Computed values

Within PBE+D4, In<sub>2</sub>Cu<sub>2</sub>S<sub>3</sub>Se (space group C2) (remark: doubtful: the gap is so narrow that the bands may be crossed or inverted) is found to have a calculated electronic band gap of 0.03 eV. When CuInS1.5Se0.5 (alloy, I-42d) is measured, the band gap is 1.3 eV (film, spray pyrolysis).
Within PBEsol, Al<sub>5</sub>PtW<sub>2</sub> (space group P4/mmm) is found to have a density of states N(E) averaged over approximately E<sub>F</sub> ± 0.2 eV of 0.532 states/eV per atom.
Within PBEsol, InYN<sub>2</sub> (space group P4/mmm) (at p = 3 GPa) is found to have a volume of 13.5 Å³ per atom.
SnSiO<sub>4</sub> (space group I-4m2) was studied in rigid-ion Morse (force field), where its second-order elastic constant C<sub>44</sub> equals 10.93 GPa and its Poisson's ratio (Voigt–Reuss–Hill average) equals 0.411.
Within PBE, GeBi<sub>2</sub>Te<sub>4</sub> (space group I-4m2) is found to have an a-axis lattice constant of 6.241 Å, a unit cell dimension c of 12.29 Å, a mass density of 6.944 g cm⁻³ and a nearest-neighbor distance averaged over all atoms of 3.062 Å. Experiment gives GeBi2Te4 (trigonal, R-3m) a density of 7.512 g/cm³ (X-ray density).
SnFeCu<sub>2</sub> (space group Amm2) (at p = 2 GPa) was studied in PBE, where its density of states at the Fermi level equals 0.589 states/eV per atom, its spin polarization P close to the Fermi level equals -33.95 % and its maximum site-projected spin moment equals 2.304 Bohr magnetons.
Within PBEsol, MoFe2B4 (space group Immm) (-1.5% uniaxial strain along [010]) is found to have a magnetic moment per atom of 0.20 μB per atom.
Within PBE, CuAu-I-type Ga<sub>2</sub>AsSb ([001] axis strained uniaxially by +3%) (remark: doubtful) is found to have a σ<sub>uniaxial</sub> (tensile > 0) of 1.986 GPa.
Within r2SCAN, TlCsCl<sub>3</sub> (space group Fm-3m) (uniaxial ε_[111] = +2%, ε<sub>⊥</sub> = 0) is found to have a hole effective mass (harmonic mean over directions) of 0.625 m₀, an E(ε) − E(0) of 0.959 meV per atom and a σ<sub>uniaxial</sub> (tensile > 0) of 0.415 GPa.
Within PBEsol, Cu<sub>2</sub>CaGeSe<sub>4</sub> (space group I-4) is found to have a volume of 24.0 Å³ per atom.
Within PBEsol, Gd<sub>2</sub>SiWO<sub>8</sub> (space group I-4) (at p = 8 GPa) is found to have a magnetic moment per atom of 1.17 μB per atom.
Within SevenNet-l3i5 (machine-learned potential), TiZrSr<sub>2</sub>O<sub>6</sub> (space group Pmm2) is found to have a formation energy of -3.16 eV/atom.